Computed values

## 6H-SiC (P6$_3$mc), input structure in space group P63mc
DFT (LDA) results
energy of formation: -0.27 eV/atom
expt.: formation enthalpy = -65.2 kJ/mol (6H, 298 K)

## GeBi3InTe7 (P3m1)
rVV10 results
energy of formation: -0.20 eV/atom

## Ga$_2$BP$_2$Sb (P3m1)
RPBE results
energy of formation: 0.12 eV/atom

## Cu$_3$GeO$_4$ (Cm)
SevenNet-0 (machine-learned potential) results
remark: doubtful: it includes the strain energy of another functional's geometry
energy of formation: -0.61 eV/atom

## vanadium sulfide (V$_2$S$_5$) (I4/mmm)
DFT-PBE results
energy of formation: -0.34 eV/atom

## ZrGeO$_4$ (Cmmm)
DFT-PBEsol results
energy of formation: -2.54 eV/atom

## titanium molybdenum nitride (TiMoN$_2$) (P$\bar{3}$m1)
DFT-r2SCAN results
energy of formation: -1.15 eV/atom

## Sb$_2$FeAlO$_6$ (C2/m)
WC results
remark: doubtful: it includes the strain energy of another functional's geometry
energy of formation: -1.65 eV/atom

## titanium zirconium niobium silicide (Ti$_2$ZrNbSi$_4$) (Pm)
DFT-PBEsol results
remark: doubtful: it includes the strain energy of another functional's geometry
energy of formation: -0.83 eV/atom

## HfZrNbTe6 (P3m1)
vdW-DF2 results
remark: doubtful: it includes the strain energy of another functional's geometry
energy of formation: -0.46 eV/atom

## In3Ga3PAs5 (Pmm2)
PET-OMat-S (machine-learned potential) results
energy of formation: -0.27 eV/atom

## trigonal Hg₄SSeTe₂ (P3m1)
MS2 results
remark: doubtful: it includes the strain energy of another functional's geometry
energy of formation: -0.12 eV/atom